Crystal & Symmetry & Case & Method & Remark & Lowest of the three principal elastic dipole components, charge +1, Fermi level pinned to the VBM (positive = lattice dilation) [eV] & Elastic dipole tensor, middle principal component, q = +1, E$_{F}$ at VBM, positive if the defect expands the lattice [eV] & Maximum eigenvalue of the elastic dipole tensor P$_{ij}$ for q = +1 and E$_{F}$ = E$_{VBM}$ (positive = expansive) [eV] \\
\hline
beta-gallium(III) oxide & C2/m & lithium interstitial, in its lowest form at each charge & DD-r2SCAN & not checked against measurements & 1.6 & 4.8 & 11.7 \\